RPBE//r2SCAN+rVV10 run on otherwise H-passivated 4H-SiC(112̄0), reaction SiF4(g) → SiF3* + F* (dissociative adsorption; SiF3 goes to the C atom and F to the Si atom) at two bonded surface atoms (bare Si and bare C), 1.07 nm² simulation cell (remark: not checked against measurements) finished: precursor-state adsorption energy before reaction (negative = bound) = 0.14 eV, ΔE_rxn from the separated reactants to the product = -1.57 eV
HSE06-D3(BJ)//r2SCAN+rVV10 run on Si(110) with a monolayer of H (one on each outermost Si atom), etch step (*Si)(*SiH)2SiH + CF2(g) → (*SiH)2SiH-CF2-*Si (CF2 inserting into the Si-Si back bond), lateral cell size: 1.25 nm² (remark: not checked against measurements) finished: adsorption energy of the pre-reaction complex (negative if exothermic) = -0.13 eV, reaction energy ΔEr (product relative to isolated reactants) = -1.13 eV
RPBE//r2SCAN+rVV10 run on hydroxylated monoclinic ZrO2(001), with 7.5 bridging OH per nm², etch step *Zr + *OH + HBr(g) → *Zr-Br + H2O(g) (HBr turning OH into H2O), 1.07 nm² cell (remark: not checked against measurements) finished: adsorption energy of the pre-reaction complex (negative if exothermic) = 0.05 eV, ΔE_rxn with reactants and products at infinite separation = -0.01 eV, ΔE_rxn (separated reactants → separated products, best site found) = 0.12 eV, reaction energy ΔEr (free reactants to adsorbed products, desorption excluded) = -0.40 eV, E_des of the gaseous product = 0.39 eV
rev-vdW-DF2//r2SCAN+rVV10 run on H-covered Si(001)-2×1, reaction SiH3CH3(g) + H* → SiH2CH3* + H2(g) (exchange with a surface group; the two bonds swap partners) at a surface Ge atom next to Si, 2.36 nm² cell (remark: not checked against measurements) finished: energy of adsorption of the unreacted species (exothermic taken as negative) = -0.26 eV, reaction energy with reactants and products at infinite separation = -0.40 eV
r2SCAN+rVV10 run on hydroxylated bixbyite In₂O₃(111), OH_br density = 3.4 nm⁻² (br = bridging), reaction O-H* + SiH(NMe2)3 → O-SiH(NMe2)2* + HNMe2 (first ligand exchange), 1.78 nm² simulation cell (remark: not checked against measurements) finished: precursor-state adsorption energy before reaction (negative = bound) = -1.13 eV, energy of the separated products relative to the separated reactants = -1.56 eV, reaction energy from separated reactants to separated products, best site found = -1.70 eV, E(adsorbed products) − E(separated reactants), before desorption = -2.04 eV, ΔE_des of the gaseous product = 0.48 eV
HSE06-D3(BJ)//r2SCAN+rVV10 with a CCSD(T) cluster correction run on β-Si₃N₄(0001) at surface densities of 6.0 F nm⁻² and 6.0 NH nm⁻², etch step (*N)2(*NH)SiF + CH3F(g) → (*N)2SiF2 + *NH(CH3) (CH3F breaking the Si-N back bond (to *NH)), lateral cell size: 1.50 nm² (remark: not checked against measurements) finished: adsorption energy of the pre-reaction complex (negative if exothermic) = -0.33 eV, reaction energy ΔEr (product relative to isolated reactants) = 2.05 eV
HSE06-D3(BJ)//r2SCAN+rVV10 with a ωB97M-V cluster correction run on otherwise H-passivated Ge(110) surface, reaction Ge2H6(g) → GeH3* + GeH3* (dissociative adsorption) at two bonded surface atoms (bare Ge and bare Ge), 1.36 nm² simulation cell (remark: not checked against measurements) finished: precursor-state adsorption energy before reaction (negative = bound) = -0.53 eV
HSE06-D3(BJ)//r2SCAN+rVV10 with a CCSD(T) cluster correction run on OH-terminated amorphous SiO₂ (4.1 OH nm⁻²), etch step (*O)SiCl3 + HF(g) → *OH + SiCl3F(g) (HF breaking the last Si-O back bond; once the site has reacted with 2 HCl), Si center, neighbors before reaction O (1.61 Å), Cl (2.01 Å), Cl (2.03 Å) and Cl (2.04 Å), scission of the 1.61 Å bond, 1.45 nm² cell (remark: not checked against measurements; one patch of a glass that a learned potential made; one site of one small amorphous model; the surface is metastable, as it has a lower form) finished: adsorption energy of the pre-reaction complex (negative if exothermic) = -0.60 eV, ΔE_rxn with reactants and products at infinite separation = 0.00 eV, reaction energy ΔEr (free reactants to adsorbed products, desorption excluded) = -0.32 eV
rev-vdW-DF2//r2SCAN+rVV10 run on uncovered Ru(0001) surface, reaction Ti(NMe2)4 → Ti(NMe2)3* + NMe2* (dissociative adsorption), 1.01 nm² simulation cell (remark: not checked against measurements) finished: precursor-state adsorption energy before reaction (negative = bound) = -3.02 eV, ΔE_rxn from the separated reactants to the product = -2.42 eV, reaction energy at the most stable site found, from separated reactants to product = -3.38 eV
rev-vdW-DF2//r2SCAN+rVV10 run on clean (101̄0)-oriented GaN with a lone scandium atom in the closest of the like top-layer sites not bonded to the reaction site, reaction NH3(g) → NH2* + H* (dissociative adsorption; NH2 goes to the Ga atom and H to the N atom) at two bonded surface atoms (bare Ga and bare N), 1.32 nm² simulation cell (remark: not checked against measurements; the adsorbed state is at another site) finished: precursor-state adsorption energy before reaction (negative = bound) = -1.47 eV
RPBE//r2SCAN+rVV10 run on clean (101̄0) face of ZnO in the wurtzite structure, etch step CF4(g) → CF3 (on 1 O) + F (on 2 Zn) (CF4 breaking its C-F bond), lateral cell size: 1.34 nm² (remark: not checked against measurements) finished: adsorption energy of the pre-reaction complex (negative if exothermic) = 0.17 eV, reaction energy ΔEr (product relative to isolated reactants) = -0.81 eV
ωB97M-V//r2SCAN+rVV10 run on amorphous-state AlOF, ligand transfer F* + SiHCl(CH3)2 → Cl* + SiHF(CH3)2, which hands Cl to a top Al atom (originally bonded to 4 F and 2 O), in-plane supercell area: 1.39 nm2 (remark: not checked against measurements; one site of one small amorphous model; the starting site has a lower form) finished: adsorption energy of the unreacted molecule (negative = exothermic) = -0.79 eV, ΔE (separated reactants → separated products) = -0.10 eV, energy of the adsorbed products relative to the separated reactants, before desorption = -1.25 eV, energy change on desorption of the gaseous product = 1.15 eV
rev-vdW-DF2//r2SCAN+rVV10 run on clean Si₀.₇₅Ge₀.₂₅(001)-(2×1) surface of a layer commensurate with the silicon lattice (−1.0% in-plane strain), reaction AsH3(g) → AsH2* + H* (dissociative adsorption; AsH2 goes to the Si atom and H to the Ge atom) at the two atoms of one dimer (bare Si and bare Ge), 2.36 nm² simulation cell (remark: not checked against measurements; one random arrangement of the alloy) finished: precursor-state adsorption energy before reaction (negative = bound) = -0.83 eV, ΔE_rxn from the separated reactants to the product = -1.71 eV
RPBE//r2SCAN+rVV10 run on GaAs(110) surface without adsorbates, reaction Hf(NMe2)4 → Hf(NMe2)3* + NMe2* (dissociative adsorption), 1.35 nm² simulation cell (remark: not checked against measurements) finished: precursor-state adsorption energy before reaction (negative = bound) = 0.86 eV, ΔE_rxn from the separated reactants to the product = 0.94 eV, reaction energy at the most stable site found, from separated reactants to product = 1.07 eV
RPBE//r2SCAN+rVV10 run on hydroxylated monoclinic-phase HfO₂ (1̄11), OH site density 2.3 per nm² terminal plus 2.3 per nm² bridging, reaction O-H* + ZnEt2 → O-ZnEt* + C2H6 (first ligand exchange), 1.31 nm² simulation cell (remark: not checked against measurements) finished: precursor-state adsorption energy before reaction (negative = bound) = 0.53 eV, energy of the separated products relative to the separated reactants = -0.64 eV, reaction energy from separated reactants to separated products, best site found = -0.92 eV, E(adsorbed products) − E(separated reactants), before desorption = -0.34 eV, ΔE_des of the gaseous product = -0.29 eV